Simulation summary

r2SCAN+rVV10 run on Li3AlS3 (Cc) finished: ρ = 1.92 g/cc, atomization energy per atom = 3.99 eV/atom
r²SCAN run on Co₄SiP (P4/mmm) finished: ρ = 7.12 g/cc, energy relative to the most stable decomposition products = 138 meV atom⁻¹, atomization energy per atom = 4.74 eV/atom, Fermi-level density of states = 0.72 per eV per atom
r²SCAN run on BeB2S4 (I-4) finished: ρ = 2.66 g/cc, atomization energy per atom = 4.67 eV/atom
r²SCAN run on KRh2Sb2 (I4/mmm) finished: ρ = 6.43 g/cc, atomization energy per atom = 3.92 eV/atom, Fermi-level density of states = 0.34 per eV per atom
r2SCAN+rVV10 run on Li₂GeC₃Br₄ (P3m1) finished: ρ = 3.39 g/cc, energy relative to the most stable decomposition products = 48 meV atom⁻¹, atomization energy per atom = 4.45 eV/atom, Fermi-level density of states = 0.01 per eV per atom
r²SCAN run on Co₂Pt₄Ga (C2/m) finished: ρ = 16.29 g/cc, energy relative to the most stable decomposition products = 48 meV atom⁻¹, atomization energy per atom = 5.28 eV/atom, Fermi-level density of states = 0.47 per eV per atom
PBE run on Sn2OF5 (C2/m) finished: ρ = 4.78 g/cc, energy relative to the most stable decomposition products = -18 meV atom⁻¹, atomization energy per atom = 4.17 eV/atom
r²SCAN run on CuZrF₆ (P1̄) finished: ρ = 3.90 g/cc, energy relative to the most stable decomposition products = 44 meV atom⁻¹, atomization energy per atom = 5.03 eV/atom
LAK run on Li₆AlP₃ (Cm) finished: ρ = 1.79 g/cc, energy relative to the most stable decomposition products = 34 meV atom⁻¹
r²SCAN run on TlGdS2 (R-3m) finished: ρ = 6.59 g/cc, energy relative to the most stable decomposition products = -55 meV atom⁻¹, atomization energy per atom = 4.70 eV/atom
r²SCAN run on CuVS₂ (P31m) finished: ρ = 4.55 g/cc, energy relative to the most stable decomposition products = 99 meV atom⁻¹, atomization energy per atom = 4.45 eV/atom
r2SCAN+rVV10 run on Rb₃Au₃As₂ (R3̄m) finished: ρ = 7.09 g/cc, energy relative to the most stable decomposition products = -66 meV atom⁻¹, atomization energy per atom = 3.05 eV/atom
r2SCAN+rVV10 run on tetragonal InTe (I4/mcm) finished: ρ = 6.28 g/cc, energy relative to the most stable decomposition products = 67 meV atom⁻¹, atomization energy per atom = 2.95 eV/atom, Fermi-level density of states = 0.02 per eV per atom; vs experiment: density = 6.29 g/cm³ (tetragonal)
r²SCAN run on ScUO₄ (P2₁/c) finished: ρ = 7.04 g/cc, energy relative to the most stable decomposition products = -9 meV atom⁻¹, atomization energy per atom = 7.15 eV/atom
PBE run on CuTaS₂ (P6₃mc) finished: ρ = 7.79 g/cc, energy relative to the most stable decomposition products = 62 meV atom⁻¹, atomization energy per atom = 5.22 eV/atom, Fermi-level density of states = 0.04 per eV per atom
r²SCAN run on CsCu3P2 (P63/mmc) finished: ρ = 4.12 g/cc, energy relative to the most stable decomposition products = 176 meV atom⁻¹, atomization energy per atom = 3.30 eV/atom